Calculated properties

compound, space group, case, theory, result, measured
La15Ni9O32, P1, -, r²SCAN+U, calculated density 6.86 g/cm3; energy relative to competing phases 35 meV atom⁻¹, -
BeMgO4Si, R3, nonmagnetic calculation, DFT-r2SCAN, calculated density 2.85 g/cm3; cohesive energy of the solid 6.10 eV atom⁻¹, -
CY2, R-3m, -, DFT (LDA), calculated density 4.85 g/cm3; energy relative to competing phases -56 meV atom⁻¹; DOS(E_F) 1.05 per eV per atom, -
Mg29Zn8Sc2O40, Pmm2, -, DFT-r2SCAN, calculated density 4.30 g/cm3; energy relative to competing phases 44 meV atom⁻¹; cohesive energy of the solid 5.03 eV atom⁻¹, -
Cd3Al7B12, P31m, -, DFT-r2SCAN, calculated density 4.40 g/cm3; energy relative to competing phases 44 meV atom⁻¹; cohesive energy of the solid 4.67 eV atom⁻¹; DOS(E_F) 0.15 per eV per atom, -
Pb3CuRu4O14, R-3m, -, DFT-r2SCAN, calculated density 8.22 g/cm3; energy relative to competing phases 23 meV atom⁻¹; cohesive energy of the solid 4.66 eV atom⁻¹; DOS(E_F) 0.30 per eV per atom, -
Ag2Ca6SbTe9, P-31m, -, DFT-r2SCAN, calculated density 5.13 g/cm3; energy relative to competing phases 103 meV atom⁻¹; cohesive energy of the solid 3.51 eV atom⁻¹; DOS(E_F) 0.62 per eV per atom, -
Bi2Cs3O12Ta3, C2/m, -, r²SCAN+rVV10, calculated density 6.52 g/cm3; energy relative to competing phases 62 meV atom⁻¹; cohesive energy of the solid 5.78 eV atom⁻¹, -
AgZn6AlTe2S6, Pmn21, -, DFT-r2SCAN, calculated density 4.57 g/cm3; energy relative to competing phases 42 meV atom⁻¹, -
O2Zr3, P-3m1, -, DFT-r2SCAN, calculated density 7.02 g/cm3; cohesive energy of the solid 6.64 eV atom⁻¹; DOS(E_F) 0.324 per eV per atom, -
Nb2O7Sn, C2/c, -, DFT-r2SCAN, calculated density 5.72 g/cm3; energy relative to competing phases 4 meV atom⁻¹; cohesive energy of the solid 6.18 eV atom⁻¹, -
Al12CrMoW4Zn6, Pm, -, r²SCAN+rVV10, calculated density 7.71 g/cm3; energy relative to competing phases 26 meV atom⁻¹; cohesive energy of the solid 4.25 eV atom⁻¹; DOS(E_F) 0.07 per eV per atom, -
HfN4ScTi2, P63mc, -, DFT-r2SCAN, calculated density 7.47 g/cm3; energy relative to competing phases 56 meV atom⁻¹; cohesive energy of the solid 6.84 eV atom⁻¹; DOS(E_F) 0.41 per eV per atom, -
O6PdSe2, P-3, -, r²SCAN+rVV10, calculated density 5.15 g/cm3; energy relative to competing phases 102 meV atom⁻¹; cohesive energy of the solid 3.62 eV atom⁻¹, -
AsGeSc2, R-3m, -, DFT-r2SCAN, calculated density 4.76 g/cm3; energy relative to competing phases 127 meV atom⁻¹; cohesive energy of the solid 4.82 eV atom⁻¹; DOS(E_F) 0.43 per eV per atom, -
hexagonal Pt3U, -, -, DFT-PBEsol, calculated density 19.80 g/cm3; energy relative to competing phases -77 meV atom⁻¹; DOS(E_F) 1.54 per eV per atom, "density = 19.4 g/cm³ (hexagonal, from lattice parameters)"
ZnTiV2N2, P63/mmc, -, DFT-r2SCAN, calculated density 6.12 g/cm3; cohesive energy of the solid 5.34 eV atom⁻¹; DOS(E_F) 0.307 per eV per atom, -
příbramite (CuSbSe2), Pnma, -, DFT-r2SCAN, calculated density 5.92 g/cm3; energy relative to competing phases -11 meV atom⁻¹; cohesive energy of the solid 3.12 eV atom⁻¹, -
L12 Pt3Sn, -, -, DFT (LDA), calculated density 18.55 g/cm3; energy relative to competing phases -67 meV atom⁻¹; DOS(E_F) 0.31 per eV per atom, -
C2PtTi3, P63/mmc, -, DFT-PBEsol, calculated density 8.46 g/cm3; energy relative to competing phases 34 meV atom⁻¹; DOS(E_F) 0.61 per eV per atom, -
Mo3(OH)I5, C2/c, -, DFT-r2SCAN, calculated density 5.01 g/cm3; energy relative to competing phases 68 meV atom⁻¹; cohesive energy of the solid 3.44 eV atom⁻¹, -
Al5Co2Fe2Ni, R-3m, -, DFT-r2SCAN, calculated density 6.19 g/cm3; energy relative to competing phases 33 meV atom⁻¹; cohesive energy of the solid 4.56 eV atom⁻¹; DOS(E_F) 0.21 per eV per atom, -
kravtsovite (Ag2PdS), -, -, DFT-r2SCAN, calculated density 8.46 g/cm3; energy relative to competing phases 38 meV atom⁻¹; cohesive energy of the solid 3.39 eV atom⁻¹; DOS(E_F) 0.10 per eV per atom, -
BiPt6Ti, R-3m, nonmagnetic calculation, DFT-r2SCAN, calculated density 17.10 g/cm3; cohesive energy of the solid 5.58 eV atom⁻¹; DOS(E_F) 0.657 per eV per atom, -
Ag3As2Cs7I6K2, R-3m, -, r²SCAN+rVV10, calculated density 4.71 g/cm3; energy relative to competing phases 23 meV atom⁻¹; cohesive energy of the solid 2.81 eV atom⁻¹, -
Cu5Th, F-43m, -, DFT-r2SCAN, calculated density 10.17 g/cm3; cohesive energy of the solid 4.37 eV atom⁻¹; DOS(E_F) 0.505 per eV per atom, -
F9Ga2In, P321, -, DFT-r2SCAN, calculated density 4.65 g/cm3; energy relative to competing phases 25 meV atom⁻¹; cohesive energy of the solid 4.18 eV atom⁻¹, -
AsFe4Ga, P-62m, -, DFT-r2SCAN, calculated density 6.45 g/cm3; cohesive energy of the solid 4.02 eV atom⁻¹; DOS(E_F) 0.406 per eV per atom, -
Ge11Sb, P-4m2, -, r²SCAN+rVV10, calculated density 5.33 g/cm3; energy relative to competing phases 97 meV atom⁻¹; cohesive energy of the solid 3.86 eV atom⁻¹; DOS(E_F) 0.32 per eV per atom, -
LuNb3O6, P6322, -, DFT-r2SCAN, calculated density 7.29 g/cm3; energy relative to competing phases -24 meV atom⁻¹; cohesive energy of the solid 7.01 eV atom⁻¹, -
Al5RhTi, P4/mmm, -, DFT-r2SCAN, calculated density 4.25 g/cm3; energy relative to competing phases 23 meV atom⁻¹; cohesive energy of the solid 4.62 eV atom⁻¹; DOS(E_F) 0.36 per eV per atom, -
CaSi2B2O8, P-1, -, DFT-r2SCAN, calculated density 3.77 g/cm3; energy relative to competing phases 159 meV atom⁻¹; cohesive energy of the solid 6.41 eV atom⁻¹, "CaSi2B2O8 (danburite, Pnma): density = 2.995 g/cm³ (X-ray density from cell)"